Simulation summary

formula & system & functional & remark & E$_{seg}$ at the most stable site vs. the same site type in bulk TiSi$_2$ (negative if bound) [eV] \\
\hline
interstitial B at the (131) twin boundary in C54 TiSi2 & 1.37 solute atoms per nm², with a the shortest axis and c the longest & DFT-PBEsol & not checked against measurements & -0.28 \\